W<sub>3</sub>MoSeTe<sub>7</sub> (P3m1) was studied in DFT (r2SCAN), where its calculated largest E<sub>g</sub> near the Fermi energy equals 0.654 eV and its calculated E<sub>LUMO</sub> − E<sub>HOMO</sub> equals 0.654 eV.
Within hybrid DFT (HSE06), a (001) slab of Hf<sub>4</sub>VC<sub>5</sub> (I4/mmm) (11.2 Å film) is found to have an electron work function of 4.0 eV.
Within DFT (r2SCAN), a (110) slab of Heusler YAg<sub>2</sub>In (7.3 Å film) is found to have an electronic density of states near the Fermi level (within about 0.2 eV) of 0.585 states/eV per atom.
Within r²SCAN+rVV10, Ti<sub>3</sub>Pt (Pm-3n) is found to have a calculated band gap of 0.0 eV. Experiment gives it a band gap of 0 eV (A15, a metal, no gap).
A neutral Sn vacancy defect (Vac<sub>Sn</sub>) (next to 2 Si and 2 Sn) in Sn<sub>3</sub>Ge<sub>8</sub>Si (Pmm2) (24-atom cell) was studied in DFT (PBEsol), where its electronic density of states near the Fermi level (within about 0.4 eV) equals 0.253 states/eV per atom.
A (010) slab of PdNi<sub>3</sub> (C2/m) (6.4 Å film) was studied in hybrid DFT (HSE06), where its calculated band gap equals 0.0 eV.
Ni<sub>7</sub>PtAl<sub>4</sub> (Pm) was studied in EAM (force field), where its shear modulus (VRH average) equals 31.49 GPa, its E<sub>Hill</sub> equals 85.71 GPa, its ω<sub>max</sub>(Γ) of the simulation cell equals 322.6 1/cm, its Pt<sub>2</sub>Al–Ni<sub>2</sub>Al mixing energy (Pnma endmembers as reference) equals -15.28 meV per atom, its Poisson's ratio (Voigt–Reuss–Hill average) equals 0.361 and its longitudinal acoustic velocity (polycrystalline average) equals 4.339 km/s.
Zn<sub>6</sub>Se<sub>4</sub>TeS (C222) was studied in Stillinger-Weber (force field), where its bulk modulus K equals 71 GPa.
The (010) surface of NbRh (P21/m) (13.6 Å film) was studied in DFT (r2SCAN), where its electron work function equals 4.5 eV.
Within SevenNet-0 (machine-learned potential), Zr<sub>2</sub>Ti<sub>3</sub>Ge<sub>4</sub> (P2<sub>1</sub>/c) is found to have a cell volume per atom of 17 Å³/atom.
YGe<sub>2</sub>NbO<sub>6</sub> (Amm2) was studied in hybrid DFT (HSE06), where its calculated band gap equals 4.1 eV.
A (001) slab of VNbO<sub>4</sub> (I4<sub>1</sub>/a) (12.6 Å film) was studied in DFT (r2SCAN) (remark: doubtful: the cells may differ in a second way, such as a distortion that only some of them made, so their differences needn't come from the stated change), where its γ<sub>surf</sub> equals 0.5 J/m2.
A neutral Se vacancy defect (Vac<sub>Se</sub>) in LaYGeSe (R3m) (28-atom cell) was studied in DFT (PBEsol), where its electronic density of states near the Fermi level (within about 0.4 eV) equals 0.422 states/eV per atom.
N on the P site (N<sub>P</sub>) in chalcopyrite BeSiP<sub>2</sub> (1 in 32) was studied in DD-RSH-CAM, where its calculated largest E<sub>g</sub> near the Fermi energy equals 1.902 eV and its calculated E<sub>LUMO</sub> − E<sub>HOMO</sub> equals 1.902 eV.
Within PBEsol+DMFT, an isolated sheet of CrClBr<sub>2</sub> (C2/m) (2 layers) is found to have a highest long-lived on-site d-electron moment in the paramagnetic (PM) phase of 3.115 Bohr magnetons and a largest instantaneous d-shell magnetic moment of 3.287 Bohr magnetons.
Within SOGGA, Pb on the Mo site (Pb<sub>Mo</sub>) in o-MAX TiMo<sub>2</sub>AlC<sub>2</sub> (1 in 16) (remark: doubtful: it includes the strain energy of another functional's geometry) is found to have a substitution energy E<sub>sub</sub> of 5.4 eV.